DFT results

We ran PW91 on a (100)-oriented surface of Ge1 Ir1 Pt1 Si1 [Pmn2$_1$] (d$_{slab}$ = 3.6 Å) (remark: doubtful: it includes the strain energy of another functional's geometry) and found that its surface energy is 1.22 J/m².
We ran PBE+SOC on a 2D sheet of Bi1 S2 Sc3 Se2 Te2 (remark: doubtful) and found that its ionization potential is 5.70 eV.